First-principles data

crystal, space group, system, functional, remark, result
Sc5Zn4Al, P4/mmm, -, HSE06 hybrid DFT, -, N(E) within ~0.2 eV of EF 0.508 states/eV per atom; arithmetic mean of the Voigt and Reuss shear moduli 53.29 GPa; aggregate Young's modulus Y (VRH) 130.5 GPa; elastic tensor component C11 118.0 GPa; elastic tensor component C12 57.41 GPa; elastic tensor component C13 62.02 GPa
Ag2Sn5, "C2/m, no. 12", same cell size and shape as Ag2In5, OFR2, doubtful, N(E) within ~0.2 eV of EF 0.417 states/eV per atom
ordered La2AgIn0.5Ga0.5, "R-3m, no. 166", -, AM05, -, N(E) within ~0.2 eV of EF 1.133 states/eV per atom
WMoRuCu, "Pmm2, no. 25", pressurized to 2.5 GPa, DFT-LDA, -, N(E) within ~0.2 eV of EF 0.745 states/eV per atom; mean carrier speed at the Fermi energy 3.976 10⁵ m/s
ZrMo2SiC4, "P3m1, no. 156", -, r2SCAN+SOC, -, N(E) within ~0.2 eV of EF 0.324 states/eV per atom
Fe4PtNi, "P6/mmm, no. 191", "(0001) in-plane biaxial strain of +2%, no out-of-plane cell relaxation", DFT (PBEsol), -, N(E) within ~0.2 eV of EF 1.388 states/eV per atom; spin polarization around the Fermi energy 18.43 %; largest atomic spin magnetic moment 2.048 μ_B; mL (most magnetic element) 0.065 μ_B; energy relative to the unstrained structure 13.34 meV per atom; avg. in-plane stress (+ = tension) 8.754 GPa
Fe5PtPdNi3, P4mm, -, N12, -, N(E) within ~0.2 eV of EF 0.729 states/eV per atom; spin polarization around the Fermi energy -54.49 %; largest atomic spin magnetic moment 2.704 μ_B
Ti3CrCN, "Amm2, no. 38", -, vdW-DF2, -, N(E) within ~0.2 eV of EF 0.544 states/eV per atom; spin polarization around the Fermi energy -11.47 %; largest atomic spin magnetic moment 0.395 μ_B